- In substituting for Hf near the a-HfO<sub>2</sub>/a-In<sub>3</sub>GaZn<sub>2</sub>O<sub>8</sub> interface, 5.7 Å from interface 1 in a-HfO<sub>2</sub>, coordinated by 6 O: HISS (remark: one site in one model; shallow levels aren't counted) preferred charge state for a Fermi level at the valence band top of amorphous In<sub>3</sub>GaZn<sub>2</sub>O<sub>8</sub> 0.00 e, q at E<sub>F</sub> = E<sub>CBM</sub> of amorphous In<sub>3</sub>GaZn<sub>2</sub>O<sub>8</sub> -1 e